{"compound": "Hf2Au", "system": "(001) film, about 12 Å thick, with Zr for the outermost Hf", "method": "GGA-PBE", "DOS within ~0.2 eV of E_F [states/eV per atom]": 1.128}